α-Al2O3 (space group R-3c), Ga on Al's site next to a vacancy of O, charge -2, atom: Al with 5 O at 1.87 to 2.11 Å and 1 Ga at 2.33 Å, 2.3 Å from the defect by PBEsol ΔSCF on r2SCAN geometries (remark: such values missed their lab check, which had only other elements) → Al 2p BE shift vs. pristine crystal -2.47 eV